First-principles data

According to r²SCAN+U, orthorhombic MoLuBa2O6 (space group Immm, No. 71) has a calculated minimum direct band gap of 0.78 eV.
At the HSE level, Ca4SbPO (space group I4mm) shows a calculated minimum direct band gap of 2.03 eV.
According to r²SCAN+rVV10, cubic MnLiSb (space group F-43m, No. 216) has a V/N of 21 Å³ per atom.
According to r²SCAN, hexagonal Hg2Lu (space group P6/mmm, No. 191) has a V/N of 23 Å³ per atom.
At the r²SCAN level, cubic BiLaRa2O6 (space group Fm-3m, No. 225) shows a net magnetization of 0.0 μB/atom.
According to HSEsol, Au3InCl6 (space group R-3) has a formation energy of -0.6 eV per atom.
According to PBEsol, on the structure from r²SCAN+rVV10, of the electrons alone, Tl2AgTaS4 (space group C2/c) has a refractive index n (PBEsol) of 2.591 and a birefringence Δn calculated with PBEsol of 0.052.
According to r²SCAN, hexagonal Mg3AcN3 (space group P63/mmc, No. 194) has a V/N of 15 Å³ per atom.